First-principles data

compound & symmetry & system & theory & remark & result \\
\hline
In5N4As & Imm2, orthorhombic & - & DFT (PBEsol) & - & heat of formation 0.1 eV atom⁻¹ \\
DyV2O6 & P-31m, trigonal & - & DFT (PBEsol) & - & magnetization M 0.4 μ_B/atom \\
Al5GaSn & P4/mmm, tetragonal & - & r2SCAN+SOC & - & mean atomic volume 19 Å³ per atom \\
NaRa2O6Br & Fm-3m, cubic & - & PET-MAD-S 1.6+D3(BJ) (machine-learned potential) & - & mean atomic volume 14 Å³ per atom \\
GaPOTeSe2 & P1, triclinic & - & DFT (PBEsol) & - & low-frequency dielectric constant 11 \\
Li3MoO3F3 & R3, rhombohedral & - & BEEF-vdW & - & mean atomic volume 11 Å³ per atom \\
ZnAl2SeTe3 & P1, triclinic & -0.75% [001] uniaxial strain & RS-DDH & - & computed electronic band gap 2.5 eV \\
ordered VMo0.75W0.25 & Fmmm, orthorhombic & - & hybrid DFT (HSE06) & - & computed electronic band gap 0.0 eV \\
MgBe4S2Se3 & Imm2, orthorhombic & keeping the CdBe4S2Se3 lattice & rVV10 & - & computed electronic band gap 2.6 eV \\
HfZr2TiN4 & Pmm2, orthorhombic & - & DFT (r2SCAN) & - & mean atomic volume 11 Å³ per atom \\
CsRbGa2S4 & C2 & - & DFT (r2SCAN) & doubtful & electron band mass 0.33 mₑ \\
V5S4 & I4/m, tetragonal & - & hybrid DFT (HSE06) & - & heat of formation -1.1 eV atom⁻¹ \\